Task: estimate the r2SCAN meta-GGA result for Fe6Ga2N (P4/mmm) (+1.6% biaxial strain in the (001) plane) (remark: doubtful).
Answer: atomic volume 12 Å3/atom

Task: estimate the r2SCAN meta-GGA result for InSe (I4/mmm).
Answer: atomic volume 25 Å3/atom

Q: What does r2SCAN+rVV10 give for TiPt4SSe9 (P3m1)?
A: The atomic volume is 21 Å3/atom.

Q: What does DFT (PBEsol) give for half-Heusler BiNiY (F-43m) (-1% biaxial strain parallel to (001))?
A: The atomic volume is 21 Å3/atom.

Q: What does r2SCAN+D3(BJ) give for W6TaHfS12Se4 (Imm2) (at a pressure of 0.5 GPa)?
A: The atomic volume is 19 Å3/atom.

Q: What does MACE-MPA-0 (machine-learned potential) give for NiPtFe3Cu (Pmm2) (at a pressure of 2.5 GPa)?
A: The atomic volume is 12 Å3/atom.

Task: estimate the PET-OMat-S (machine-learned potential) result for InZn6SrBa (P-3m1) (P-3m1 ordering, 100% unlike pairs).
Answer: atomic volume 23 Å3/atom

Q: What does vdW-DF-cx give for Pt4Pd (C2/m) (at a pressure of 12 GPa)?
A: The atomic volume is 14 Å3/atom.

Q: What does r2SCAN meta-GGA give for IrCuAl2 (Cmme) (-0.8% uniaxial strain along [010])?
A: The atomic volume is 13 Å3/atom.

Q: What does rev-vdW-DF2 give for GaYB6N8 (Pmm2) (at 1 GPa)?
A: The atomic volume is 10 Å3/atom.

Task: estimate the r2SCAN meta-GGA result for SnZrHfS6 (P3m1).
Answer: atomic volume 21 Å3/atom

Task: estimate the r2SCAN meta-GGA result for Tl2SbBi (P-4m2).
Answer: atomic volume 39 Å3/atom